Computed values

α-cristobalite SiO2(101) with 4.9 single silanols per nm², reaction O-Al(OH)(OiPr)* + H2O → O-Al(OH)2* + iPrOH (co-reactant's ligand exchange; following O-H* + AlMe2(OiPr) → O-AlMe(OiPr)* + CH4 and then O-AlMe(OiPr)* + H2O → O-Al(OH)(OiPr)* + CH4; the grafted Al is bonded to one O and one OH of the surface), 1.63 nm² cell; r²SCAN+rVV10; vacuum-aligned highest occupied eigenvalue of the initial slab -6.87 eV; pre-reaction slab LUMO (vs. vacuum) -1.35 eV; Δμ_⊥ per cell (TS minus unreacted surface, positive toward vacuum) 0.10 e Å
hydroxylated monoclinic HfO2(001), with 7.6 bridging OH per nm², reaction O-H* + Zr(NMe2)4 → O-Zr(NMe2)3* + HNMe2 (first ligand exchange), 1.06 nm² cell; r²SCAN+rVV10; vacuum-aligned highest occupied eigenvalue of the initial slab -7.11 eV; pre-reaction slab LUMO (vs. vacuum) -2.31 eV; vacuum-aligned highest occupied eigenvalue of the slab in the final state without any gas-phase product -5.08 eV; E_LUMO of the reacted slab vs. vacuum (any gas-phase product removed) -1.87 eV
bare (10-10)-oriented AlN substrate, etch step CH2F2(g) → CH2 (on 1 N) + 2 F (each on 1 Al), with the surface's Al-N formed, and Al-N parted (CH2F2 breaking its C-F bond), 0.93 nm² surface cell; r²SCAN+rVV10 (remark: crowded by its periodic images); pre-reaction highest occupied energy level of the slab with respect to vacuum -5.85 eV; E_LUMO (slab, before reaction, vs. vacuum) -2.73 eV; Δμ_⊥ per cell (initial surface → TS, outward positive) 0.18 e Å
β-Si3N4(0001) surface with 6.0 NH2 groups and 6.0 NH groups per nm², etch step (*N)2(*NH)Ti(NH2) + HF(g) → (*N)2(*NH)TiF + NH3(g) (HF replacing NH2; Ti in place of the reacting Si atom), 1.50 nm² surface cell; r²SCAN+rVV10; pre-reaction highest occupied energy level of the slab with respect to vacuum -4.27 eV; E_LUMO (slab, before reaction, vs. vacuum) -1.27 eV; vacuum-aligned highest occupied level of the product slab, free of gaseous products -4.51 eV; E_LUMO − E_vac of the slab (after the step, any gaseous product desorbed) -1.59 eV
Cl/Si(100)-(2×1) with Cl-Si-Si-Cl dimers, etch step (*O)(*Si)(*SiCl)SiCl + Cl(g) → (*Si)(*SiCl)SiCl2 + *O• (Cl• breaking the Si-O back bond, from the Si side; O inserted in one of its back bonds), 1.18 nm² surface cell; r²SCAN+rVV10 (remark: its k-points omit Γ, so the gap may be too wide); pre-reaction highest occupied energy level of the slab with respect to vacuum -6.27 eV; E_LUMO (slab, before reaction, vs. vacuum) -4.56 eV
a-Al2O3 with 7.2 F atoms/nm², etch step HF(g) → F (on 1 Al) + H (on 1 O), with the surface's O-Al and O-Al parted (HF splitting its H-F bond, starting over Al and O), 1.11 nm² surface cell; r²SCAN+rVV10 (remark: one patch of a glass that a learned potential made; the surface is metastable, as it has a lower form); pre-reaction highest occupied energy level of the slab with respect to vacuum -8.39 eV; E_LUMO (slab, before reaction, vs. vacuum) -3.91 eV; Δμ_⊥ per cell (initial surface → TS, outward positive) -0.03 e Å